First-principles data

1. Li2PbGeO4 (space group I-42m): DFT (r2SCAN) static permittivity 34.6
2. Lu2Pd2Sn (space group P4/mbm, No. 127): DFT (r2SCAN) net moment 0.00 μB/atom